Task: estimate the PBEsol result for Al6P4SbAs in Cm, no. 8.
Answer: ⟨dNN⟩ (Al site, 4-fold coordination) 2.433 angstrom

Q: What does LDA give for ordered Al0.25In0.75N in Cm, no. 8?
A: The ⟨dNN⟩ (Al site, 4-fold coordination) is 1.940 angstrom.

Q: What does PBEsol give for Al4SeS3 in Pm?
A: The ⟨dNN⟩ (Al site, 4-fold coordination) is 2.400 angstrom.

Task: estimate the PBE+D3(BJ) result for Al8Te2Se5S in Pm, no. 6.
Answer: ⟨dNN⟩ (Al site, 4-fold coordination) 2.510 angstrom